First-principles data

When NbTaC2 [R3m] is calculated with rVV10, the electronic density of states near the Fermi level (within about 0.2 eV) is 0.421 states/eV per atom and the mean carrier speed at the Fermi energy is 5.427 10⁵ m/s.